Calculated properties

Cd5ZnS5Te (Cm, monoclinic), In dopant on a Cd site (site 2 of 5), 10% In
functional: r²SCAN
remark: doubtful: the k-mesh, or the interpolation on it, may be too coarse
average of the 4 shortest interatomic distances from the doping site: 2.674 angstrom

Mo3N2 (R-3c, rhombohedral), (10-11)-oriented surface, 4.2 Å film
functional: r²SCAN
average nearest-neighbor distance: 1.972 angstrom
slab thickness between the outermost nuclei: 2.966 angstrom
minimum atomic pair distance r_min: 1.958 angstrom

CaPb4S5 (Immm)
functional: r²SCAN
a-axis length: 4.181 angstrom
b-axis length: 5.929 angstrom
c: 21.02 angstrom
theoretical density: 6.559 g/cc
average nearest-neighbor distance: 2.929 angstrom
minimum atomic pair distance r_min: 2.871 angstrom

CsRb7As2I2 (Pm, monoclinic)
functional: GGA-PBEsol
formation enthalpy: -0.7 eV per atom

CaMgSn6 (P4/mmm, tetragonal), neutral Sn vacancy (next to 2 Ca, 2 Mg and 8 Sn), 32-atom cell
functional: r²SCAN
average outward displacement of the defect's nearest neighbors: -0.047 angstrom
maximum host-atom displacement Δr_max: 0.151 angstrom

In6As5Sb (C2, monoclinic), neutral In antisite on the As site (site 4 of 5), 36-atom cell
functional: r²SCAN
average outward displacement of the defect's nearest neighbors: 0.122 angstrom
maximum host-atom displacement Δr_max: 0.175 angstrom

ScHfAu4, thin film exposing the (010) face, about 9 Å thick ({100} on the underlying tetragonal axes), with Ag for the outermost Au
functional: GGA-PBEsol
average nearest-neighbor distance: 2.749 angstrom
separation of the outermost nuclei along the surface normal: 7.192 angstrom
shortest interatomic distance between a substituted site and the remainder of the film: 2.808 angstrom

V5Se4 (I4/m, tetragonal), (101)-oriented surface, 9.2 Å film
functional: HSE06
remark: doubtful: it includes the strain energy of another functional's geometry
specific surface energy: 1.3 J m⁻²

MgBeCd2Te4 (Cm, monoclinic)
functional: BLYP
calculated lowest direct bandgap: 1.372 eV

SnGe2Se2Te (Cmc21, orthorhombic), (010)-oriented surface, 9.1 Å film
functional: vdW-DF2
ionization potential (IP): 4.9 eV

In6N2P3As (Cm, monoclinic)
functional: HSE06
calculated energy gap between occupied and unoccupied states: 0.033 eV

CdZnO2 (Pna21, orthorhombic), (010)-oriented surface, 6.9 Å film
functional: r²SCAN
ionization potential (IP): 6.0 eV

Ga2S2Te (I41md, tetragonal), Nb dopant on a Ga site, 1 in 16
functional: HSEsol
calculated largest spacing between adjacent energy levels near the Fermi level: 1.643 eV
calculated energy gap between occupied and unoccupied states: 1.643 eV
total magnetization of the cell: 2 μ_B
highest spin moment of any atom: 1.384 μ_B

Y3AsS2 (P-3m1, trigonal), (11-20)-oriented surface, 7.9 Å film
functional: HSE12
remark: doubtful: it includes the strain energy of another functional's geometry
specific surface energy: 1.2 J m⁻²

Hf2TaIr5 (Pbam)
functional: HSE06
remark: doubtful: it includes the strain energy of another functional's geometry
mixing energy relative to Hf3Ir5 and Ta3Ir5 in the Pbam structure: -30.63 meV/atom

YZrGe (I4/mmm), (001) surface, 7.9 Å film
functional: MACE-MPA-0 (machine-learned potential)
specific surface energy: 0.9 J m⁻²

La4N2SSe2 (C2/m, monoclinic), (010)-oriented surface, 8.0 Å film
functional: HSE06
calculated band gap Eg: 1.6 eV

NaNpCO5 (Pmn21, orthorhombic)
functional: PBEsol+SOC
remark: doubtful: the moment doesn't fit the electron count, so bands are partly filled on this k-mesh
highest spin moment of any atom: 1.753 μ_B
magnitude of the largest atomic orbital magnetic moment: 1.794 μ_B

TiSn4S5Se5, neutral Se vacancy (site 1 of 5) in a sheet, 30-atom cell, from the pure elements
functional: LDA
remark: doubtful: it includes the strain energy of another functional's geometry
energy of formation: 1.2 eV

Hf2ZrN2 (R3m), C substituting for N (site 1 of 2), 1 in 14
functional: r²SCAN
a-axis length: 3.227 angstrom
c: 23.71 angstrom
average of the 6 shortest interatomic distances from the doping site: 2.292 angstrom
ΔV_atom/V_atom: 0.606 %

Rh2NiGa3 (P4/mmm, tetragonal)
functional: r²SCAN
formation enthalpy: -0.6 eV per atom

Cd2HgSeTe2 (C2, monoclinic), neutral Hg vacancy, 24-atom cell
functional: HSE06
calculated largest spacing between adjacent energy levels near the Fermi level: 0.703 eV
calculated energy gap between occupied and unoccupied states: 0.000 eV

RuPS (P21/c, monoclinic)
functional: LDA
calculated band gap Eg: 0.7 eV

Mn2ZnC (R-3m, rhombohedral), Ge dopant on a C site, 1 in 7
functional: r²SCAN
substitution energy E_sub: 2.9 eV